Computed values

amorphous InGaZnO₄, O atom (bonded to 3 In and 1 Ga; 2.92 Å from the defect) at an O vacancy (charge +2; the missing O was bonded to 2 Ga and 1 Zn; nearest metals Ga at 2.3 Å, Zn at 2.6 Å, Ga at 3.0 Å, Ga at 3.4 Å and Zn at 3.4 Å) by DFT-r2SCAN (remark: such values missed their lab check; a learned potential made the glass) => NQCC C_Q for ¹⁷O 3.56 MHz, ηQ 0.22
CO₂ on the α-cristobalite SiO₂(101) facet with 4.9 Si–CH₃ moieties per nm², coverage 0.61 per nm², reacted: C2H3O2 (with CH3 from the surface, on Si) by HSE06-D3//r²SCAN+rVV10 (remark: not checked against measurements; other products may be lower) => adsorption energy of the reacted state relative to the gas-phase molecule (negative if exothermic) -0.88 eV
reaction Mo((CH3)3CNH2)N* → MoN* + (CH3)3CNH2* on Mo/N-terminated β-Mo2N(001) by rev-vdW-DF2 (remark: the saddle has no imaginary mode on a rigid slab; an earlier saddle may be higher; the saddle is mainly another motion than the bond's breaking) => Mo-C bond length in the transition state (breaking bond) 2.60 angstrom, Q_ads^TS (Bader, net) -0.41 e, zero-point energy contribution to the forward activation barrier -0.05 eV
cadmium telluride (space group F-43m, cubic), anti-phase boundary on the (110) plane, laterally shifted from the ideal geometry, 3% out-of-plane compression, constant-stress work term included by HSE06 on r²SCAN geometries (remark: not checked against measurements) => fault energy per unit area 1028 mJ/m²
diamond cubic Si (space group Fd-3m), Sb migration by the vacancy mechanism, path: the lowest for long-range travel, on Si's site, paired with a vacancy of Si, charge -1 by DFT-PBEsol => migration barrier 0.93 eV
W (110), bare, methoxo(methyl)bis(methylcyclopentadienyl)hafnium adsorbed on a full inhibitor layer of aniline (bound by aniline → C6H6N* + ½ H2; 2.0 per nm²), less one molecule per cell,, simulation cell cross-section 1.48 nm² by transition-state theory on rev-vdW-DF2//r²SCAN+rVV10 (remark: not checked against measurements; with estimated vibrations) => Arrhenius parameter Ea of molecular desorption at 250 °C 1.73 eV, log10 of the molecular desorption rate constant in s⁻¹ at 150 °C 1.5, log10 of the molecular desorption rate constant in s⁻¹ at 250 °C 5.4, log10 of the molecular desorption rate constant in s⁻¹ at 350 °C 8.1
Ru (0001), bare, reaction HfCp(NMe2)3 → C11H22HfN3* + H* (by C-H scission; HfCp(NMe2)3 = (cyclopentadienyl)tris(dimethylamido)hafnium) at a full inhibitor layer of ethanethiol (bound by EtSH → C2H5S* + ½ H2; 6.3 per nm²), 1.57 nm² supercell, gas pressure 10 Pa by transition-state theory on r²SCAN+rVV10 (remark: not checked against measurements; a product has no bond to the surface, and might desorb; an unconfirmed saddle; assumes that the H is carried off; with estimated vibrations) => log10(net TOF / s⁻¹) at 150 °C, without competing reactions -30.0, log10(net TOF / s⁻¹) at 250 °C, without competing reactions -25.6, log10(net TOF / s⁻¹) at 350 °C, without competing reactions -22.6
chlorinated (-111)-oriented slab of monoclinic HfO₂ with 9.2 × 10¹⁴ chlorine atoms per cm², reaction Hf(OCH3)4* → Hf vacancy + Hf(OCH3)4(g) at a top Hf atom (originally bonded to 4 O and 3 Cl), 1.31 nm^2 surface supercell by ωB97M-V//r²SCAN+rVV10 (remark: not checked against measurements; a state may be metastable; includes the strain of a crowded layer; may include a rearrangement of the surface) => desorption energy (E_des) of the etch product 3.93 eV
near-interface Ga dangling bond backed by three N, SiO₂ on the polar faces of GaN, 0.7 Å into the GaN from interface 1, the Ga face, (0001), of GaN against SiO2, total charge 0, reaction: Ga-H → bare Ga + H on a nearby anion by DFT-r2SCAN (remark: one path at one site in one model; not checked against measurements) => forward barrier height 1.69 eV
elementary step CH₃CHCH* + * → CH₃CCH* + H* on Mo(321) by harmonic transition-state theory on optB88-vdW//rev-vdW-DF2 (remark: the same calculation in rev-vdW-DF2 missed its lab check on barriers; no saddle was found on the path) => log10 kf(200 °C) in s⁻¹ 12.6, log10 kf(300 °C) in s⁻¹ 13.0, log10 kf(400 °C) in s⁻¹ 13.1, base-10 logarithm of the per-site reverse rate constant in s⁻¹ at 300 °C and unit coverages 2.3
initially bare Ge(100), with buckled dimers (p(2×2)), after adsorbing 6.3 O per nm², reaction 1/2 O2(g) → O(surface), 1.28 nm² cell by RPBE//r²SCAN+rVV10 (remark: r2SCAN+rVV10 missed its lab check on metals; a rebuilt layer, which a real surface needn't reach) => mean energy of reaction for building up this coverage from zero -2.37 eV, mean differential reaction energy over the coverage step from 3.1 per nm² to this coverage -2.49 eV
wurtzite AlN (space group P63mc), Hg on Al's site, net spin 1 μB at charge 0 and 0 μB at charge -1 by DFT-r2SCAN => configuration-coordinate difference ΔQ between the q = 0 and q = -1 equilibrium geometries 1.91 amu^½ Å, largest atomic displacement between the 0 and -1 charge states 0.12 angstrom
thermal ALD of MoSi₂ on Si-terminated tetragonal MoSi₂(112) using MoBr₄ and then SiH₂I₂, doses: 10 Pa for 2 s then 100 Pa for 10 s, with 5 s purges by a mean-field microkinetic model on rev-vdW-DF2 (worse than guessing on published processes) (remark: this model missed its lab check; growth from the precursor alone may be false; some by-products' volatility is assumed; self-limited growth, off the film's composition) => net growth per cycle (GPC) of Mo at 400 °C 0.25 atoms/nm², net growth per cycle (GPC) of Si at 400 °C 0.089 atoms/nm²
a-Al₂O₃ with 7.2 F/nm², reaction F* + SiMe3(NMe2) → NMe2* + SiMe3F (SiMe3(NMe2) = (dimethylamino)trimethylsilane), 1.11 nm² supercell, gas pressure 10 Pa by transition-state theory on HSE06-D3(BJ)//r²SCAN+rVV10 (remark: r2SCAN+rVV10 missed its lab check on sticking probabilities; one patch of a glass that a learned potential made; other bonds change too; the slab has a lower form) => Arrhenius parameter Ea for the rate constant from the adsorbed state at 250 °C 1.86 eV, log k (base 10, k in s⁻¹) for the surface reaction from the adsorbed state at 250 °C -4.6, lg(k_rev/s⁻¹), T = 250 °C 6.9, log10 of the reactive sticking probability at 250 °C -7.5
CCCC* dissociation to 2 C2* on the Co/Si termination of CoSi(100) by rev-vdW-DF2 (remark: not checked against measurements) => ΔrE for separately adsorbed species -0.18 eV
isolated neutral H–I atom pair, energies in the center-of-mass system, classical scattering by the repulsive branch of the lowest state identified by scalar-relativistic MP2 (remark: not checked against measurements) => σMT(E = 100 eV) 1.22 Å², σMT(E = 300 eV) 0.568 Å², σMT(E = 1000 eV) 0.210 Å², σMT(E = 3000 eV) 0.0681 Å²
beta-silicon nitride, Si-site Hf complexed with an O interstitial defect (Hf_Si–Oᵢ), charge -2, C1 but nearly Cs symmetry, atom: the defect's O, with 1 Si and 1 Hf as neighbours by PBEsol at r²SCAN's lattice => ωE (stiffest axis, all other atoms clamped) 782 cm^-1
borophosphosilicate glass with three B and two P to 14 Si (modelled as Si28B6P4O75), reaction P=O + NH3 → P(NH2)-OH of one molecule with one P=O bond, lowest found in a search over such bonds by r²SCAN+rVV10 (remark: this method missed its lab check on reaction energies; the glass is a bond-switching model) => ΔEr with respect to the isolated gas molecule and the empty glass host (exothermic if < 0) -0.26 eV
F interstitial in amorphous In-Zn-O (In:Zn = 2:1), site where it relaxes to a fluoride ion in the -1 charge state, d(F–In) = 2.13, 2.23, 2.44 Å, EF = EC, μ_F = ½E(F₂) by HSE06 (relaxed in HSE06) (remark: a learned potential made the glass; not checked against measurements; one site in one model) => E_f (q = -1) -2.94 eV
bare Cu(111), tricarbonyl(trimethylenemethane)ruthenium adsorbed on a full inhibitor layer of 1-octanethiol (bound by OctSH → C8H17S* + ½ H2; 6.1 per nm²), 1.48 nm² cell, gas at 10 Pa by transition-state theory on rev-vdW-DF2//r²SCAN+rVV10 (remark: not checked against measurements; with estimated vibrations) => log10 θ_mol,eq (fractional, non-reactive) at 250 °C -11.8